{"compound": "In4Al2B2Sb7As", "space_group": "Imm2", "method": "MACE-MPA-0 (machine-learned potential)", "bulk modulus [GPa]": 48}